Calculated properties

When Al substituting for Zn in BaSr4Zn (P4/mmm) (1 in 4) is calculated with DFT-PBEsol, the density of states within about 0.4 eV of the Fermi level is 1.224 states/eV per atom.

When MgIr2 (P63/mmc) is calculated with HISS, the density of states within about 0.4 eV of the Fermi level is 0.516 states/eV per atom.

When neutral V_Ce in CeO (Fm-3m) (32-atom cell) is calculated with DFT-HSE06, the density of states within about 0.4 eV of the Fermi level is 0.529 states/eV per atom.

When Ti4Hf3N7 (I4mm) is calculated with r2SCAN+SOC, the density of states within about 0.4 eV of the Fermi level is 0.392 states/eV per atom.

We ran DFT-HSE06 on Ir_Co in CoRuTaMg (F-43m) (1 in 8) and found that its density of states within about 0.4 eV of the Fermi level is 0.112 states/eV per atom.

We ran DFT-HSE06 on CaSr7Sb2As2 (Immm) (close pair) and found that its density of states within about 0.4 eV of the Fermi level is 0.414 states/eV per atom.

We ran r2SCAN+SOC on neutral V_Pt in In6Pt (P4/mmm) (28-atom cell) and found that its density of states within about 0.4 eV of the Fermi level is 0.445 states/eV per atom.

We ran DFT-HSE06 on a neutral Ta vacancy (6-fold site) in Ta6CoC3S6 (C2/m) (32-atom cell) and found that its density of states within about 0.4 eV of the Fermi level is 0.237 states/eV per atom, its spin polarisation near the Fermi level is 2.26 %, its net spin moment of the cell is 5.035 μB and its largest spin moment on one atom is 2.477 μB.

When neutral V_Ca (next to 3 Ca, 12 Ni and 1 Y) in Ni8YCa3 (Cm) (36-atom cell) is calculated with DFT-r2SCAN (remark: doubtful: the average over energy may be far from the value at the Fermi level itself, and can even change the other way), the density of states within about 0.4 eV of the Fermi level is 0.824 states/eV per atom.

We ran rev-vdW-DF2 on a neutral Sb vacancy (site 1 of 3) in Ca2Rh3CuSb4 (P-4m2) (30-atom cell) and found that its density of states within about 0.4 eV of the Fermi level is 0.614 states/eV per atom.

We ran OFR2 on Cu substituting for Rh (site 2 of 2) in NbRh (P2/m) (1 in 12) and found that its density of states within about 0.4 eV of the Fermi level is 0.923 states/eV per atom.

When Nb2Ta2CN3 (P-3m1) is calculated with AM05, the density of states within about 0.4 eV of the Fermi level is 0.381 states/eV per atom.

We ran OFR2 on GaCuHf (P-62m) and found that its density of states within about 0.4 eV of the Fermi level is 0.328 states/eV per atom.

We ran DFT-r2SCAN on CrMo2TiN4 (Cm) and found that its density of states within about 0.4 eV of the Fermi level is 0.364 states/eV per atom, its spin polarisation near the Fermi level is -3.73 % and its largest spin moment on one atom is 2.304 μB.

When Ca2MnPd9 (P4/mmm) is calculated with DFT (LDA), the density of states within about 0.4 eV of the Fermi level is 0.861 states/eV per atom, the spin polarisation near the Fermi level is 0.60 % and the largest spin moment on one atom is 3.721 μB.

When Co_Cu in SnZnCu2Se2Te2 (Fmm2) (1 in 8) is calculated with DFT-r2SCAN, the density of states within about 0.4 eV of the Fermi level is 0.133 states/eV per atom, the spin polarisation near the Fermi level is -15.57 %, the net spin moment of the cell is 2.128 μB and the largest spin moment on one atom is 1.949 μB.